Calculated properties

With r2SCAN+rVV10, we obtain for tricarbonyl(trimethylenemethane)ruthenium adsorbed on Cl-capped silicon (100)-(2×1) surface, one Cl on each atom of the dimers (supercell area of 1.18 nm²) a closest approach of the molecule's C to any surface Cl atom of 3.37 Å.